Calculated properties

Compound  Case  Functional  Remark  Isotropic ¹⁷⁷Hf hyperfine coupling a [MHz]  Axial ¹⁷⁷Hf hyperfine coupling b (A∥ = a + 2b) [MHz]
m-hafnium oxide  vanadium substitutional on hafnium, charge -1, spin 1, about C1 symmetry, nucleus: Hf with 7 O at 2.04 to 2.25 Å, 3.4 Å from the atom with the most spin  PBEsol on HSE06 geometries  hardly checked against measurements for such a metal; the isotropic part lacks core polarization  3.50  0.14